1. Al2In (space group Pmmn, #59): r2SCAN+rVV10 (remark: doubtful: it includes the strain energy of another functional's geometry) formation enthalpy 0.16 eV atom⁻¹
2. MnCr2Se4 (space group P-1, #2), -2% biaxial strain in the (001) plane: PET-OMat-S (machine-learned potential) (remark: doubtful) maximum zone-centre phonon frequency ω_max of the modelled cell 267.1 cm⁻¹, elastic strain energy 5.398 meV per atom, average in-plane normal stress (+ tensile, − compressive) -2.141 GPa
3. BaSe2S (space group P-421m, #113), -3% uniaxial strain along [100], other dimensions held: rSCAN computed band-gap energy 1.21 eV
4. Zr2N2S (space group I4/mmm): PET-MAD-S 1.6 (machine-learned potential) formation enthalpy -1.82 eV atom⁻¹
5. BaSrBi2O2Se3 (space group Cm): GGA-PBEsol (remark: doubtful) harmonic mean of the directional hole effective masses 0.488 m_0
6. Al4PBiSb2 (space group P-4m2): GGA-PBEsol formation enthalpy -0.12 eV atom⁻¹
7. Sn4PbS2Se3 (space group Imm2), at 1 GPa: PET-OMat-S (machine-learned potential) (remark: without LO-TO splitting) highest Γ-point phonon frequency 188 cm⁻¹
8. Ca2AuNi2 (space group Immm, #71): HSE06 hybrid DFT density of states within about 0.2 eV of the Fermi energy 0.332 states/eV per atom